First-principles data

G0W0@ωB97X-D3(BJ)//ωB97X-D3(BJ) run on gaseous SiFI3, name: fluorotriiodosilane (remark: not checked against measurements) finished: E_B of occupied level 9 (numbered from the HOMO, degenerate levels grouped) = 21.6 eV, E_B of occupied level 10 (numbered from the HOMO, degenerate levels grouped) = 22.7 eV, E_B of occupied level 11 (numbered from the HOMO, degenerate levels grouped) = 37.6 eV
r2SCAN+rVV10 run on Cd-doped wurtzite ZnS with Cd on 33.3% of cation sites, stress-free, one quasi-random Zn32Cd16S48 cell, single domain (remark: not checked against measurements) finished: e33 = 0.33 C m⁻², e31 = -0.22 C m⁻², e15 = -0.17 C m⁻², e31,f = -0.34 C m⁻²